| crystal | space group | case | theory | Os Mössbauer isomer shift with respect to the ¹⁸⁹Ir source [mm/s] |
|---|---|---|---|---|
| SrRuOsP2 | I-4m2 | 189Os Mössbauer spectrum | r2SCAN | 0.55 |